Calculated properties

DFT-r2SCAN predicts that Y2In3 (space group Cmce, no. 64) has a wavelength at the reflectance minimum of 610 nm and a reflectance at the local minimum of the reflection spectrum of 49 %.

DFT-r2SCAN gives ScNiP2 (space group P4/nmm, no. 129) an average volume of scandium atoms by Bader partitioning of 10.3 Å3, an average volume of nickel atoms by Bader partitioning of 10.8 Å3 and an average volume of phosphorus atoms by Bader partitioning of 18.6 Å3.

r²SCAN+rVV10 gives Ca4InSnP2 (space group Amm2) a bulk modulus B of 36 GPa.

DFT-r2SCAN predicts that Ca3Pd3Ga8 (space group C2/m, no. 12) has a CIE 1976 lightness of 83, a color coordinate a* of -1, a b* value of 4 and a C*ab of 4.

DFT-r2SCAN gives CoMn2Te4 (space group C2/m, no. 12) a closest Co–Te contact distance of 2.69 angstrom and a closest Mn–Te contact distance of 2.75 angstrom.

r²SCAN+U shifted to the HSE06 gap gives spinel CoFe2O4 a long-wavelength limit of the optical refractive index n∞ of 2.23, an electronic dielectric constant of 4.96, a n(589 nm) of 2.36, a photon energy hν at the 1 per micron onset of direct absorption of 2.80 eV, a theoretical offset of the absorption onset above the band gap of 1.10 eV and a photon energy hν at the 10 per micron onset of direct absorption of 3.26 eV. Measurements on it find a refractive index of 2.48 (at 589 nm).

DFT-r2SCAN predicts that BaCu3Ge2 (space group C2/m) has a plasma energy ħω_p of 4.09 eV, a √⟨v_F²⟩ of 5.63 ×10⁵ m/s, a bulk resistivity × electron mean free path of 17.4 ×10⁻¹⁶ Ω m², a plasma frequency along the direction where it is lowest of 2.32 eV, a largest intraband plasma frequency of 5.91 eV and a ρλ along the most favorable axis of 8.73 ×10⁻¹⁶ Ω m².

r²SCAN+rVV10 predicts that Ag2Cu(SeO3)2 (space group C2/m, no. 12) has a B/G of 3.22, a longitudinal sound velocity vL of 3.32 km s⁻¹, a shear wave velocity of 1.55 km s⁻¹, an average sound velocity of 1.75 km s⁻¹, a Debye temp. of 213 K and a minimum lattice contribution to the thermal conductivity of 0.60 W/mK.

r²SCAN+rVV10 gives Sn2Se3 (space group P-3m1) an elastic modulus c11 of 79.1 GPa, an elastic modulus c12 of 28.1 GPa, an elastic modulus c13 of 23.3 GPa, an elastic modulus c33 of 45.9 GPa, an elastic modulus c44 of 12.3 GPa and an elastic modulus c14 of 2.2 GPa.

r²SCAN+U+rVV10 predicts that Tl2VI4Br2 (space group C2/m, no. 12) has an iodine electric field gradient (Vzz) of 29.9 ×10²¹ V/m², an EFG asymmetry parameter η at the I site of 0.14, an absolute value of the nuclear quadrupole coupling constant of iodine of 498 MHz, a highest nuclear quadrupole resonance frequency of iodine of 149 MHz, a bromine electric field gradient (Vzz) of 16.5 ×10²¹ V/m² and an EFG asymmetry parameter η at the Br site of 0.03.

DFT-r2SCAN predicts that Ag2MnAlS4 (space group I-4, no. 82) has a theoretical band gap Eg of 0.00 eV.

DFT-r2SCAN predicts that Ca2IrCu3 (space group R-3m) has a ΔHf of -0.27 eV per atom.